When the (001) surface of Ru (Fm-3m) (9.4 Å film) is calculated with PET-OMAD-S (machine-learned potential), the surface energy is 3.31 J/m2. When the orthorhombic MgSiN2(010) surface (13.0 Å thin film) is calculated with PET-MAD-S 1.6+D3(BJ) (machine-learned potential), the surface energy is 2.38 J/m2.